bixbyite In2O3 (Ia-3), Mo on In's site next to interstitial O, charge +3, C1 symmetry; HSE06 at r2SCAN's lattice (remark: the defect has a further local mode, which wasn't calculated); O–O bond length at the defect: 1.416 angstrom
clean TiN(100) surface with an adsorbed Mn_3 cluster, no reaction with the surface; r2SCAN+rVV10 (remark: this method missed its lab check; its magnetic state differs between methods); energy of the heaped or upright form less the flat-lying form: 0.36 eV
gas-phase reaction SiCl3(CH2CH2CH3) + Si(OH)2(OSiH3)2 → Si(OH)(OSiH3)2(OSiCl2(CH2CH2CH3)) + HCl, second reactant: a molecular model of a geminal silanol; surface modeled: silica; transition-state theory with Eckart tunneling on PW6B95-D3(BJ)//ωB97X-D3(BJ) (remark: not checked against measurements; part of the path wasn't followed, so the barrier may be higher); log10 of the high-pressure-limit rate constant (cm³ molecule⁻¹ s⁻¹) at 100 °C: -24.4; log10 of the high-pressure-limit rate constant (cm³ molecule⁻¹ s⁻¹) at 200 °C: -23.0; log10 of the high-pressure-limit rate constant (cm³ molecule⁻¹ s⁻¹) at 300 °C: -22.0; log10 of the high-pressure-limit rate constant (cm³ molecule⁻¹ s⁻¹) at 400 °C: -21.3
zinc-blende GaP, W replacing Ga, N↑ − N↓ equivalent to 1 μB at q = 0 and 0 μB at q = -1; DFT-r2SCAN; generalized coordinate change ΔQ, charge states 0/-1: 0.89 amu^½ Å; maximum atomic displacement between charge states 0 and -1: 0.03 angstrom
interstitial O at the coincidence interface of B20 CoSi(001) with bcc Ta(110), one solute per 1.15 nm² of interface, lattice-matched at 6:15 surface cells with a 1° twist, mismatch strain of 2.7% and -3.2% taken up by Ta; DFT-r2SCAN (remark: not checked against measurements; an idealized interface, with no sites tried inside the Ta; may not be fully relaxed; the host has moments that may be an artifact; the interface was relaxed in a higher electronic state; the conductor would break within itself first); free-surface segregation energy from an interstitial site in bulk CoSi (negative if bound) (solute on the Ta fracture surface): -6.39 eV
the gas-phase dissociation MgCl(OMe) → Mg(OMe) + Cl; CCSD(T)//ωB97X-D3(BJ) (remark: not checked against measurements); bond dissociation energy (BDE) at 0 K: 4.80 eV
polar o-Hf0.5Zr0.5O2 with 6.25% of the cations replaced by La and 1.56% of the O sites left vacant as compensation, coherent with the (001) plane of the polar phase at -2% biaxial strain, in its own most stable orientation, one SQS supercell (Hf15Zr15La2O63); DFT-r2SCAN (remark: not checked against measurements); total energy relative to the ferroelectric orthorhombic (Pca2_1) film: -21.7 meV per formula unit
Ni7Hf3 (P-1), structure optimized with r2SCAN, axes chosen so that c > b > a; DFT-HSE06; v_F (Fermi-surface average): 3.12 ×10⁵ m/s